Computed values

BaSr3Au8Al4Sn4 [I4mm] by SOGGA11 → cell volume per atom 24.1 Å³ per atom
Zr2BiO2 [I4/mmm], (1 0 1) surface plane, 7.1 Å film by SevenNet-l3i5 (machine-learned potential) → surface energy 0.84 J m⁻²